Computed values

encounter complex in the gas-phase protolytic reaction of CuI with HCOOH yielding Cu(HCOO) and HI, spin-zero state; ωB97X-D3(BJ); molar entropy at 298 K and 1 bar referenced to the isolated reactants -142.9 J/(mol K); Hirshfeld partial charge summed over the first reactant's atoms -0.11 e
H_i in low-density a-InGaZnO<sub>4</sub> (ρ = 4.75 g/cm³), average over sites, Fermi energy at the conduction band bottom, with respect to ½H<sub>2</sub>; HSE06 (remark: a learned potential made the glass; not checked against measurements); defect formation energy, q = +1 -0.49 eV; ΔE<sub>f</sub> for q = -1, considering only hydridic H for q = -1 0.67 eV